Formula	Method	Remark	Adsorption energy at the step's foot, from the free atom (negative if bound) [eV]
one adsorbed silver atom at a step with a triangular microfacet (B type) on the (111) surface of platinum	DFT-PBEsol	the same calculation in r2SCAN+rVV10 missed its lab check on metal adatoms	-3.349